Simulation summary

crystal	symmetry	system	functional	result
orthorhombic YFeO$_3$	-	-	UppASD on a fit to orders in HSE06	Néel temperature that the spin dynamics takes 682 K; frequency of the highest magnons at 300 K 15.3 THz; width of the highest magnons' line at 300 K 1.3 THz
Fe$_{11}$O$_{12}$	P$\bar{1}$	-	UppASD on a fit to orders in HSE06	Néel temperature that the spin dynamics takes 404 K; frequency of the highest magnons at 300 K 15.2 THz; width of the highest magnons' line at 300 K 2.2 THz
MnFeSiO4	Pnma	couplings: orders-hse06, transition: Néel, kelvin: 300	UppASD on a fit to orders in HSE06	Néel temperature that the spin dynamics takes 64 K
SrLaFeO$_4$	I4mm	-	UppASD on a fit to orders in HSE06	Néel temperature that the spin dynamics takes 405 K; frequency of the highest magnons at 300 K 16.7 THz; width of the highest magnons' line at 300 K 2.2 THz
SrFeSbO5	C2/c	-	UppASD on a fit to orders in HSE06	Néel temperature that the spin dynamics takes 58 K
Na$_2$Ni$_3$O$_5$	P$\bar{1}$	-	UppASD on a fit to orders in HSE06	Néel temperature that the spin dynamics takes 168 K